First-principles data

- Y2Co3Si5 (Ibam, no. 72): r²SCAN with spin–orbit coupling spin-only saturation magnetization μ₀M_s 0.05 T